Relaxed structures from a DFT study of a Ge vacancy near the interface of SiO2 on Ge(001)

They can include metastable forms and reference structures, such as a clean host or a free molecule. Learned potentials proposed many of the starting structures, and made any amorphous part.

A periodic cell (Ge95H4O71Si30, charge -4), relaxed in r2SCAN:
200
Lattice="11.3532 0 0 0 11.3532 0 -0.0758 -0.4005 28.642" pbc="T T T"
O 11.332 5.699 0.363
O 5.648 11.208 0.373
Ge 9.804 10.104 0.695
Ge 6.936 6.86 0.8
Ge 10.27 4.379 0.906
Ge 6.681 1.117 1.084
Ge 1.984 1.839 1.111
Ge 3.63 3.685 1.058
Ge 4.506 10.049 1.081
Ge 1.127 6.785 1.181
Ge 8.417 5.461 2.18
Ge 11.168 8.578 2.199
Ge 0.048 2.737 2.32
Ge 5.656 8.331 2.334
Ge 8.437 11.292 2.319
Ge 5.444 2.735 2.388
Ge 2.847 11.3 2.396
Ge 2.706 5.457 2.457
Ge 9.809 7.015 3.618
Ge 9.901 1.341 3.71
Ge 7.01 4.111 3.697
Ge 4.186 6.933 3.742
Ge 1.329 9.85 3.69
Ge 7.088 9.777 3.754
Ge 4.213 1.275 3.918
Ge 1.318 4.109 3.919
Ge 8.446 2.724 5.137
Ge 2.744 8.396 5.114
Ge 5.61 5.523 5.166
Ge 11.215 5.617 5.157
Ge 8.471 8.362 5.173
Ge 5.662 11.179 5.222
Ge 11.313 11.271 5.16
Ge 2.766 2.692 5.299
Ge 7.053 1.304 6.604
Ge 9.837 4.161 6.579
Ge 1.346 6.983 6.58
Ge 7.015 6.958 6.576
Ge 4.148 9.8 6.584
Ge 9.896 9.815 6.566
Ge 1.335 1.291 6.681
Ge 4.206 4.131 6.661
Ge -0.017 2.833 8.038
Ge 2.686 5.499 8.043
Ge 8.415 5.548 8.014
Ge 5.577 8.365 7.973
Ge 11.304 8.417 8.014
Ge 8.479 11.231 7.994
Ge 2.845 -0.064 8.072
Ge 5.556 2.623 8.073
Ge 9.917 1.326 9.367
Ge 6.987 4.123 9.418
Ge 4.182 6.927 9.392
Ge 9.856 6.975 9.413
Ge 7.01 9.796 9.37
Ge 1.358 9.865 9.424
Ge 3.993 1.485 9.685
Ge 1.55 3.944 9.654
Ge 5.568 -0.123 10.737
Ge 11.32 5.515 10.74
Ge 8.454 2.691 10.782
Ge 2.787 8.396 10.781
Ge 8.417 8.403 10.807
Ge 0.028 0.034 10.855
Ge 5.48 5.43 10.872
Ge 3.848 3.751 11.869
Ge 1.677 1.606 11.973
Ge 9.848 9.932 12.13
Ge 7.017 1.249 12.177
Ge 9.902 4.091 12.194
Ge 6.954 6.938 12.176
Ge 1.361 6.973 12.166
Ge 4.186 9.819 12.232
Ge 2.82 5.444 13.448
Ge 5.556 2.704 13.47
Ge 8.422 5.503 13.527
Ge 11.294 8.515 13.455
Ge 2.689 -0.088 13.568
Ge 0.011 2.639 13.585
Ge 8.409 -0.109 13.665
Ge 5.555 8.357 13.651
Ge 9.924 6.989 14.755
Ge 7.045 4.023 14.933
Ge 4.194 1.269 14.962
Ge 1.321 4.215 14.979
Ge 4.107 6.895 15.009
Ge 9.889 1.281 15.089
Ge 1.372 9.77 15.052
Ge 6.96 9.778 15.089
Ge 0.388 6.171 16.14
Ge 3.043 3.011 16.214
Ge 8.695 8.462 16.211
Ge 5.467 5.278 16.275
Ge 2.237 7.837 16.282
Ge 8.793 3.047 16.358
Ge 11.013 10.894 16.442
Ge 5.516 -0.11 16.475
H 9.848 4.139 16.554
O 4.211 4.18 16.907
O 9.909 9.569 16.855
O 6.644 0.924 17.398
O 10.879 6.09 17.744
O 8.25 7.648 17.733
O 2.434 2.335 17.784
O 6.414 5.683 17.77
H 2.517 8.14 17.759
O 4.577 10.46 17.828
O 8.391 2.705 18.094
O 5.686 8.108 18.128
O 11.273 -0.023 18.189
Si 6.916 7.078 18.403
Si 7.076 1.92 18.581
O 1.31 4.543 18.733
Si 5.148 9.407 18.904
O 5.903 2.956 18.977
Si 2.222 3.263 19.065
Si 0.165 5.602 19.123
O 8.929 10.53 19.345
Si 10.535 10.718 19.48
O 3.568 3.859 19.721
O 6.364 10.019 19.765
O 0.831 6.861 19.912
O 11.072 9.247 19.896
O 7.325 1.112 19.968
O 7.242 7.016 20.027
O 4.037 8.905 19.966
Si 5.1 3.704 20.123
O 10.418 4.902 20.081
Si 7.62 10.901 20.197
O 1.547 2.412 20.28
O 5.6 5.184 20.468
O 10.815 0.354 20.746
Si 0.5 8.181 20.773
Si 6.881 5.879 21.12
O 9.55 2.636 21.189
Si 9.588 4.25 21.284
O 8.085 4.813 21.259
Si 3.403 8.391 21.34
O 1.86 8.868 21.342
O 3.382 6.762 21.457
O 5.184 2.946 21.565
Si 1.607 2.89 21.822
O 1.664 4.538 21.817
O 7.85 10.639 21.778
Si 10.433 1.446 21.855
O 11.057 7.677 22.109
Si 2.672 5.672 22.432
O 0.368 2.153 22.534
O 6.489 6.386 22.628
O 4.198 9.05 22.595
O 2.894 2.402 22.658
O 10.315 4.604 22.7
Si 4.261 3.242 22.859
Si 8.173 0.071 23.146
O 9.655 0.696 23.067
O 3.87 4.803 23.11
O 7.159 1.309 23.385
O 1.78 6.556 23.461
O 4.863 0.116 23.556
Si 0.377 7.383 23.558
Si 4.359 9.977 23.912
O 5.048 2.691 24.139
O 8.335 5.353 24.113
Si 5.785 1.261 24.228
Si 9.918 5.129 24.168
Si 7.066 6.323 24.153
O 0.64 8.812 24.251
O 10.706 6.513 24.447
O 7.969 10.378 24.36
O 7.555 7.809 24.532
O 2.917 10.149 24.601
O 5.504 9.367 24.892
Si 7.109 9.241 25.125
Si 1.642 9.474 25.321
O 10.215 4.098 25.379
O 6.134 5.732 25.36
O 6.089 0.996 25.798
O 8.304 2.411 26.064
O 0.811 10.565 26.184
O 2.219 8.299 26.265
Si 9.207 3.664 26.584
H 9.683 8.017 26.64
O 7.511 9.297 26.692
Si 6.875 2.045 26.764
O 6.013 3.436 26.791
Si 6.536 4.978 26.773
O 8.167 4.896 26.886
Si 8.656 8.527 27.583
Si 0.785 10.845 27.797
O 9.957 3.244 27.932
Si 2.44 8.346 27.87
O 1.642 0.831 28.065
O 5.931 5.734 28.069
O 7.183 1.47 28.215
O 3.937 8.822 28.21
H 3.899 3.629 28.256
O 2.067 6.906 28.448
O 8.042 7.333 28.449
O 10.693 -0.358 28.487
O 1.435 9.495 28.463

A periodic cell (Ge95H4O71Si30, charge +1, net moment 1 μB), relaxed in HSE06:
200
Lattice="11.3532 0 0 0 11.3532 0 -0.0758 -0.4005 28.642" pbc="T T T"
O 8.104 7.903 0.011
O 11.327 5.729 0.401
O 5.642 11.232 0.396
Ge 9.841 10.138 0.617
Ge 6.918 6.881 0.803
Ge 10.271 4.401 0.885
Ge 6.692 1.135 1.05
Ge 2.002 1.871 1.097
Ge 3.65 3.724 1.067
Ge 4.506 10.061 1.051
Ge 1.138 6.816 1.156
Ge 8.426 5.484 2.158
Ge 11.173 8.606 2.157
Ge 0.051 2.762 2.301
Ge 5.641 8.348 2.328
Ge 8.444 11.289 2.268
Ge 5.459 2.741 2.382
Ge 2.854 11.314 2.371
Ge 2.704 5.5 2.457
Ge 9.806 7.05 3.572
Ge 9.891 1.347 3.666
Ge 7.026 4.136 3.667
Ge 4.179 6.989 3.747
Ge 7.089 9.795 3.714
Ge 1.324 9.868 3.654
Ge 4.212 1.29 3.889
Ge 1.319 4.131 3.888
Ge 8.448 2.733 5.113
Ge 5.633 5.565 5.116
Ge 11.214 5.643 5.106
Ge 8.472 8.383 5.136
Ge 2.743 8.464 5.128
Ge 11.295 11.27 5.115
Ge 5.662 11.202 5.189
Ge 2.767 2.713 5.256
Ge 9.834 4.207 6.529
Ge 1.309 7.025 6.529
Ge 7.024 6.991 6.537
Ge 9.884 9.825 6.53
Ge 1.334 1.297 6.609
Ge 7.053 1.298 6.575
Ge 4.228 4.157 6.571
Ge 4.168 9.878 6.614
Ge 2.782 5.589 7.943
Ge 5.617 2.736 8.013
Ge 11.267 2.742 7.966
Ge 8.433 5.581 7.976
Ge 5.586 8.391 7.952
Ge 11.298 8.435 7.992
Ge 8.467 11.229 7.973
Ge 2.769 -0.002 8.116
Ge 1.318 4.213 9.335
Ge 6.994 9.817 9.344
Ge 9.871 1.308 9.374
Ge 7.052 4.151 9.391
Ge 4.196 6.973 9.378
Ge 9.857 6.993 9.371
Ge 1.351 9.841 9.43
Ge 4.167 1.517 9.619
Ge 5.583 -0.14 10.84
Ge 11.268 -0.085 10.814
Ge 8.437 2.677 10.784
Ge 5.55 5.481 10.783
Ge 11.268 5.539 10.843
Ge 2.78 8.384 10.783
Ge 8.386 8.386 10.823
Ge 4.067 3.803 11.864
Ge 7.065 1.211 12.206
Ge 1.369 1.297 12.227
Ge 9.864 4.05 12.209
Ge 6.957 6.931 12.208
Ge 1.376 6.963 12.177
Ge 4.162 9.781 12.247
Ge 9.806 9.849 12.186
Ge 2.753 5.335 13.424
Ge 5.559 2.581 13.514
Ge 8.403 5.474 13.542
Ge 11.282 8.451 13.505
Ge 8.392 -0.175 13.723
Ge 11.265 2.647 13.687
Ge 5.545 8.336 13.666
Ge 2.707 11.16 13.675
Ge 9.888 6.942 14.784
Ge 7.001 4.011 14.92
Ge 4.113 6.808 14.942
Ge 4.157 1.226 15.025
Ge 1.313 4.142 15.027
Ge 9.843 1.214 15.149
Ge 1.326 9.699 15.116
Ge 6.937 9.731 15.141
Ge 0.345 6.108 16.16
Ge 2.236 7.729 16.248
Ge 3.014 2.955 16.297
Ge 5.449 5.253 16.294
Ge 8.675 8.412 16.255
Ge 8.74 3.027 16.359
Ge 5.518 -0.139 16.53
H 9.785 4.143 16.459
Ge 10.999 10.86 16.518
O 4.176 4.168 16.847
O 9.905 9.521 16.811
O 6.619 0.977 17.335
O 6.397 5.67 17.733
O 10.866 5.999 17.727
O 8.249 7.572 17.727
H 2.651 7.982 17.697
O 2.414 2.308 17.833
O 4.586 10.422 17.826
O 8.335 2.722 18.055
O 5.704 8.096 18.095
O 11.287 -0.053 18.206
Si 6.902 7.048 18.425
Si 7.031 1.925 18.585
O 1.261 4.484 18.727
Si 5.172 9.374 18.925
O 5.859 2.942 18.977
Si 2.215 3.255 19.128
Si 0.147 5.567 19.15
O 8.96 10.56 19.346
Si 10.559 10.719 19.54
O 3.572 3.925 19.644
O 6.414 10 19.712
O 0.812 6.866 19.849
O 7.31 1.092 19.928
O 11.074 9.239 19.904
O 7.235 6.985 20.022
O 4.075 8.863 19.97
Si 5.068 3.705 20.139
O 10.399 4.896 20.1
Si 7.641 10.896 20.201
O 1.623 2.399 20.359
O 5.618 5.165 20.461
O 10.861 0.377 20.758
Si 0.518 8.166 20.767
Si 6.886 5.855 21.141
O 9.561 2.624 21.207
Si 9.587 4.236 21.32
O 8.087 4.796 21.268
O 1.88 8.867 21.289
Si 3.416 8.388 21.359
O 3.385 6.766 21.494
O 5.093 2.936 21.56
O 1.696 4.54 21.843
O 7.852 10.647 21.772
Si 10.45 1.447 21.887
Si 1.626 2.896 21.905
O 11.1 7.655 22.1
Si 2.687 5.68 22.483
O 0.365 2.167 22.573
O 6.494 6.372 22.633
O 4.196 9.086 22.592
O 10.314 4.603 22.722
O 2.881 2.419 22.784
Si 4.255 3.254 22.911
O 9.673 0.663 23.069
Si 8.187 0.058 23.156
O 3.889 4.819 23.152
O 7.185 1.296 23.402
O 1.787 6.562 23.5
O 4.87 0.141 23.576
Si 0.388 7.392 23.569
Si 4.361 10.004 23.914
O 5.112 2.72 24.146
O 8.335 5.348 24.139
Si 5.809 1.272 24.237
Si 9.921 5.151 24.183
Si 7.066 6.314 24.157
O 0.639 8.83 24.249
O 10.695 6.541 24.447
O 7.978 10.358 24.358
O 7.541 7.8 24.532
O 2.92 10.172 24.606
O 5.501 9.38 24.891
Si 7.1 9.233 25.107
Si 1.642 9.501 25.304
O 10.226 4.145 25.415
O 6.136 5.733 25.375
O 6.102 1.024 25.816
O 8.3 2.462 26.083
O 0.821 10.587 26.194
O 2.211 8.329 26.265
Si 9.204 3.708 26.59
H 9.621 7.849 26.668
O 7.513 9.272 26.683
Si 6.877 2.078 26.767
Si 6.54 4.998 26.779
O 6.012 3.463 26.857
O 8.169 4.935 26.939
Si 8.642 8.502 27.559
Si 0.826 10.879 27.788
Si 2.447 8.372 27.85
O 9.944 3.268 27.95
O 1.682 0.866 28.076
O 5.948 5.786 28.076
O 7.201 1.497 28.224
O 3.95 8.818 28.218
H 3.94 3.693 28.279
O 10.76 -0.305 28.541
O 2.078 6.938 28.455
O 1.475 9.536 28.481

A periodic cell (Ge95H4O71Si30), relaxed in HSE06:
200
Lattice="11.3532 0 0 0 11.3532 0 -0.0758 -0.4005 28.642" pbc="T T T"
O 11.306 5.73 0.41
O 5.626 11.229 0.404
Ge 9.828 10.132 0.651
Ge 6.912 6.875 0.816
Ge 10.255 4.398 0.897
Ge 6.673 1.133 1.069
Ge 1.981 1.856 1.121
Ge 3.623 3.709 1.085
Ge 4.494 10.057 1.072
Ge 1.119 6.809 1.177
Ge 8.409 5.476 2.178
Ge 11.157 8.598 2.183
Ge 0.032 2.756 2.316
Ge 5.628 8.34 2.342
Ge 8.424 11.29 2.289
Ge 5.439 2.737 2.399
Ge 2.839 11.305 2.395
Ge 2.678 5.483 2.476
Ge 9.795 7.038 3.603
Ge 9.869 1.351 3.686
Ge 7.001 4.13 3.689
Ge 7.071 9.792 3.739
Ge 1.311 9.858 3.678
Ge 4.161 6.967 3.754
Ge 4.196 1.284 3.913
Ge 1.284 4.126 3.918
Ge 8.43 2.741 5.133
Ge 5.605 5.553 5.144
Ge 2.723 8.43 5.131
Ge 11.277 11.272 5.126
Ge 11.181 5.635 5.153
Ge 8.45 8.374 5.154
Ge 5.644 11.194 5.216
Ge 2.752 2.714 5.271
Ge 9.868 9.823 6.542
Ge 1.309 1.302 6.617
Ge 7.036 1.316 6.595
Ge 4.194 4.159 6.615
Ge 9.79 4.194 6.593
Ge 1.322 6.995 6.567
Ge 7.001 6.979 6.565
Ge 4.145 9.83 6.608
Ge 5.602 2.738 8.043
Ge 11.272 2.774 7.977
Ge 2.755 5.578 8.013
Ge 8.348 5.566 8.048
Ge 5.561 8.361 7.977
Ge 11.276 8.418 7.984
Ge 8.45 11.233 7.973
Ge 2.748 -0.055 8.058
Ge 9.862 1.33 9.349
Ge 6.984 9.807 9.347
Ge 9.829 6.995 9.386
Ge 1.326 9.837 9.409
Ge 4.138 1.427 9.532
Ge 1.382 4.116 9.454
Ge 6.897 4.194 9.538
Ge 4.219 6.927 9.457
Ge 11.259 -0.065 10.796
Ge 8.452 2.732 10.764
Ge 11.258 5.554 10.774
Ge 2.777 8.405 10.762
Ge 8.401 8.416 10.792
Ge 5.555 11.198 10.781
Ge 5.344 5.431 11.143
Ge 2.843 2.943 11.16
Ge 7.068 1.227 12.097
Ge 1.398 6.944 12.12
Ge 1.347 1.291 12.228
Ge 9.893 4.076 12.206
Ge 6.979 6.967 12.155
Ge 4.169 9.783 12.242
Ge 9.809 9.875 12.155
Ge 2.967 5.26 13.181
Ge 8.426 5.513 13.508
Ge 11.31 8.466 13.505
Ge 5.598 8.36 13.642
Ge 2.725 -0.177 13.654
Ge 5.778 2.496 13.681
Ge 11.27 2.636 13.681
Ge 8.378 -0.132 13.757
Ge 4.162 6.779 14.835
Ge 9.928 6.941 14.766
Ge 1.425 4.162 14.875
Ge 4.188 1.226 15.025
Ge 7.117 4.043 14.978
Ge 1.377 9.711 15.105
Ge 9.871 1.234 15.166
Ge 6.958 9.735 15.153
Ge 0.423 6.103 16.087
Ge 2.309 7.714 16.168
Ge 3.046 2.986 16.26
Ge 5.478 5.272 16.277
Ge 8.719 8.407 16.251
Ge 8.844 3.034 16.435
Ge 11.031 10.851 16.52
Ge 5.558 -0.133 16.562
H 9.891 4.141 16.581
O 4.23 4.162 16.843
O 9.924 9.529 16.835
O 6.654 0.99 17.37
H 2.749 7.933 17.618
O 6.373 5.711 17.75
O 10.948 6.002 17.672
O 8.278 7.56 17.721
O 2.427 2.335 17.795
O 4.603 10.477 17.876
O 8.395 2.715 18.119
O 5.751 8.165 18.084
O 11.286 -0.043 18.215
Si 6.915 7.081 18.418
Si 7.074 1.932 18.619
O 1.322 4.518 18.73
Si 5.183 9.402 18.948
O 5.917 2.971 18.995
Si 2.244 3.26 19.104
Si 0.187 5.589 19.116
O 8.951 10.556 19.354
Si 10.551 10.729 19.542
O 3.606 3.891 19.654
O 0.823 6.893 19.833
O 6.399 10.018 19.785
O 11.073 9.256 19.926
O 7.325 1.1 19.969
O 7.23 7.025 20.022
O 4.081 8.845 19.966
Si 5.106 3.717 20.149
O 10.429 4.916 20.063
Si 7.649 10.901 20.234
O 1.621 2.406 20.325
O 5.626 5.188 20.473
O 10.838 0.392 20.762
Si 0.527 8.177 20.769
Si 6.898 5.887 21.136
O 9.573 2.66 21.195
O 8.115 4.843 21.241
Si 9.612 4.273 21.292
O 1.889 8.875 21.295
Si 3.424 8.389 21.36
O 3.388 6.768 21.499
O 5.144 2.953 21.574
O 1.708 4.543 21.826
O 7.889 10.648 21.8
Si 10.448 1.476 21.883
Si 1.639 2.899 21.871
O 11.115 7.651 22.102
Si 2.692 5.678 22.483
O 0.38 2.182 22.553
O 6.508 6.396 22.632
O 4.206 9.087 22.591
O 2.902 2.414 22.733
O 10.332 4.633 22.702
Si 4.269 3.253 22.904
O 9.674 0.715 23.082
Si 8.201 0.076 23.18
O 3.892 4.814 23.152
O 7.175 1.297 23.414
O 1.792 6.55 23.505
O 4.865 0.138 23.586
Si 0.396 7.387 23.574
Si 4.372 9.994 23.922
O 8.341 5.351 24.119
O 5.095 2.711 24.156
Si 9.926 5.15 24.173
Si 7.081 6.329 24.157
Si 5.801 1.269 24.252
O 0.651 8.824 24.252
O 8.004 10.374 24.382
O 10.701 6.537 24.451
O 7.572 7.811 24.531
O 2.934 10.147 24.622
O 5.526 9.376 24.884
Si 7.125 9.238 25.119
Si 1.648 9.487 25.322
O 10.22 4.129 25.395
O 6.148 5.749 25.369
O 6.096 1.023 25.828
O 8.299 2.451 26.092
O 0.827 10.579 26.2
O 2.203 8.311 26.281
Si 9.205 3.703 26.587
H 9.636 7.876 26.683
O 7.52 9.272 26.695
Si 6.872 2.08 26.779
O 6.013 3.471 26.84
Si 6.543 5.005 26.777
O 8.173 4.935 26.919
Si 8.648 8.506 27.584
Si 0.812 10.867 27.8
O 9.947 3.275 27.946
Si 2.435 8.36 27.871
O 1.665 0.853 28.093
O 5.949 5.783 28.074
O 7.178 1.506 28.239
O 3.933 8.817 28.231
H 3.904 3.673 28.292
O 10.737 -0.321 28.532
O 2.064 6.927 28.473
O 1.453 9.52 28.488
O 8.028 7.47 28.634

A periodic cell (Ge95H4O71Si30, charge -1, net moment 1 μB), relaxed in HSE06:
200
Lattice="11.3532 0 0 0 11.3532 0 -0.0758 -0.4005 28.642" pbc="T T T"
O 11.304 5.739 0.404
O 5.622 11.241 0.401
Ge 9.823 10.139 0.656
Ge 6.913 6.882 0.811
Ge 10.253 4.408 0.9
Ge 6.668 1.144 1.073
Ge 1.976 1.863 1.119
Ge 3.616 3.718 1.082
Ge 4.493 10.069 1.076
Ge 1.116 6.817 1.178
Ge 8.404 5.484 2.179
Ge 11.155 8.607 2.186
Ge 0.03 2.766 2.317
Ge 5.63 8.35 2.339
Ge 8.422 11.303 2.291
Ge 5.432 2.75 2.398
Ge 2.834 11.316 2.396
Ge 2.676 5.493 2.475
Ge 9.79 7.046 3.604
Ge 9.868 1.362 3.69
Ge 6.994 4.141 3.691
Ge 7.071 9.801 3.741
Ge 1.308 9.869 3.681
Ge 4.16 6.978 3.753
Ge 4.191 1.297 3.914
Ge 1.283 4.137 3.92
Ge 11.273 -0.071 5.131
Ge 8.423 2.75 5.133
Ge 5.6 5.565 5.149
Ge 2.722 8.442 5.131
Ge 11.178 5.644 5.153
Ge 8.448 8.383 5.158
Ge 5.641 11.206 5.214
Ge 2.748 2.725 5.277
Ge 9.866 9.832 6.548
Ge 1.304 1.312 6.624
Ge 7.034 1.323 6.598
Ge 4.189 4.17 6.623
Ge 9.783 4.202 6.59
Ge 1.32 7.005 6.566
Ge 6.997 6.991 6.57
Ge 4.144 9.844 6.607
Ge 8.445 -0.112 7.982
Ge 5.601 2.744 8.044
Ge 11.255 2.781 7.977
Ge 2.745 5.591 8.014
Ge 8.341 5.568 8.048
Ge 5.558 8.381 7.978
Ge 11.274 8.427 7.986
Ge 2.754 -0.04 8.063
Ge 9.85 1.34 9.365
Ge 1.369 4.115 9.446
Ge 4.226 6.939 9.45
Ge 9.817 7.005 9.383
Ge 6.976 9.825 9.363
Ge 1.322 9.853 9.409
Ge 4.141 1.438 9.542
Ge 6.899 4.197 9.541
Ge 2.78 8.417 10.749
Ge 5.567 -0.122 10.808
Ge 11.262 -0.056 10.802
Ge 8.421 2.717 10.789
Ge 11.243 5.553 10.762
Ge 8.395 8.418 10.797
Ge 5.309 5.408 11.126
Ge 2.863 2.996 11.15
Ge 1.407 6.934 12.096
Ge 6.965 6.948 12.138
Ge 1.368 1.311 12.211
Ge 7.039 1.256 12.182
Ge 9.876 4.079 12.204
Ge 4.165 9.797 12.24
Ge 9.817 9.872 12.159
Ge 2.945 5.265 13.183
Ge 8.404 5.506 13.52
Ge -0.026 8.451 13.481
Ge 5.612 2.679 13.554
Ge 5.597 8.358 13.623
Ge 2.733 -0.153 13.664
Ge 8.387 -0.148 13.731
Ge 11.266 2.631 13.665
Ge 9.928 6.943 14.745
Ge 4.173 6.771 14.822
Ge 1.418 4.148 14.874
Ge 4.229 1.251 15.007
Ge 7.103 4.004 14.974
Ge 1.379 9.708 15.088
Ge 6.954 9.734 15.142
Ge 9.867 1.225 15.153
Ge 0.422 6.1 16.066
Ge 2.314 7.707 16.144
Ge 3.055 2.973 16.244
Ge 8.715 8.405 16.228
Ge 5.484 5.255 16.266
Ge 8.844 3.034 16.412
Ge 5.549 -0.126 16.543
Ge 11.024 10.842 16.501
H 9.932 4.1 16.569
O 4.197 4.188 16.846
O 9.903 9.534 16.842
O 6.672 0.958 17.381
H 2.75 7.914 17.598
O 10.962 6.006 17.666
O 8.284 7.531 17.695
O 2.432 2.334 17.791
O 6.343 5.714 17.762
O 4.604 10.482 17.875
O 8.406 2.71 18.107
O 5.777 8.187 18.081
O 11.278 -0.05 18.206
Si 6.919 7.079 18.402
Si 7.092 1.922 18.605
O 1.35 4.534 18.732
Si 5.189 9.413 18.941
O 5.925 2.955 18.985
Si 2.253 3.26 19.092
Si 0.203 5.594 19.103
O 8.946 10.533 19.363
Si 10.547 10.723 19.53
O 3.613 3.865 19.683
O 0.834 6.895 19.833
O 6.382 10.035 19.81
O 11.082 9.258 19.929
O 7.35 1.107 19.971
O 7.235 7.025 20.011
O 4.088 8.835 19.956
Si 5.125 3.702 20.143
O 10.451 4.917 20.059
Si 7.648 10.904 20.236
O 1.603 2.413 20.309
O 5.641 5.174 20.471
O 10.829 0.388 20.754
Si 0.536 8.178 20.766
Si 6.91 5.888 21.122
O 9.584 2.665 21.194
O 8.134 4.853 21.238
Si 9.628 4.278 21.283
Si 3.434 8.384 21.35
O 1.899 8.872 21.297
O 3.397 6.763 21.494
O 5.179 2.945 21.576
O 1.708 4.542 21.828
O 7.89 10.654 21.806
Si 10.454 1.475 21.875
Si 1.642 2.897 21.853
O 11.125 7.65 22.101
O 0.391 2.173 22.547
Si 2.7 5.673 22.474
O 6.519 6.399 22.621
O 4.216 9.082 22.584
O 2.915 2.407 22.7
O 10.344 4.634 22.698
Si 4.28 3.246 22.887
O 9.679 0.722 23.081
O 3.9 4.806 23.14
Si 8.206 0.084 23.18
O 7.182 1.306 23.42
O 1.805 6.548 23.502
O 4.878 0.133 23.58
Si 0.409 7.384 23.57
Si 4.381 9.99 23.913
O 8.352 5.357 24.113
Si 7.092 6.335 24.145
O 5.085 2.704 24.154
Si 9.936 5.15 24.168
O 0.662 8.822 24.25
Si 5.804 1.269 24.251
O 8.009 10.384 24.386
O 10.716 6.534 24.451
O 7.584 7.817 24.518
O 2.943 10.147 24.612
O 5.534 9.372 24.878
Si 7.133 9.24 25.115
Si 1.658 9.49 25.317
O 10.223 4.126 25.39
O 6.156 5.758 25.358
O 6.096 1.026 25.828
O 8.301 2.453 26.091
O 0.836 10.586 26.189
O 2.214 8.317 26.279
Si 9.208 3.705 26.585
H 9.651 7.905 26.678
O 7.52 9.27 26.691
Si 6.872 2.087 26.777
O 6.015 3.479 26.825
Si 6.547 5.013 26.768
O 8.176 4.939 26.907
Si 8.654 8.514 27.585
Si 0.808 10.874 27.792
O 9.949 3.283 27.944
Si 2.435 8.368 27.872
O 1.656 0.861 28.086
O 5.951 5.79 28.063
O 7.172 1.518 28.238
O 3.932 8.827 28.233
H 3.895 3.679 28.286
O 10.726 -0.321 28.508
O 2.059 6.935 28.468
O 1.449 9.528 28.478
O 8.039 7.451 28.61
